Calculations on WTiSi2 [Pmc21] (-1% uniaxial strain along [001]) with PBEsol yield a volume per atom of 14.1 Å³ per atom.
With PBEsol, we obtain for rhombohedral Cd5S3Se2 [R3m] a volume per atom of 26.1 Å³ per atom.
Calculations on tetragonal InSc2GaN4 [I-4m2] with MACE-MPA-0 (machine-learned potential) yield a volume per atom of 11.5 Å³ per atom.
With GFN1-xTB (tight binding), we obtain for rhombohedral AlB5N6 [R32] a volume per atom of 10.2 Å³ per atom.